Computed values

CpIr(COD)* + O* -> CpIr(cyclo[CCH2CH2CHCHCH2CH2CH])* + OH* on iridium(211), cod: 1,5-cyclooctadiene by r2SCAN+rVV10//rev-vdW-DF2 (remark: this method puts whole depositions too far uphill; an adsorbate's ring lies on the surface, and has nearly left its metal) => reaction energy E_rxn, non-interacting separate adsorbates -1.28 eV
step HCOOH* → COOH* + H* on hfac-precovered Rh(111) (1.3 hfac/nm²), 1.57 nm² cell, hfac: hexafluoroacetylacetonate by RPBE//rev-vdW-DF2 (remark: not checked against measurements) => reaction energy E_rxn, non-interacting separate adsorbates -0.45 eV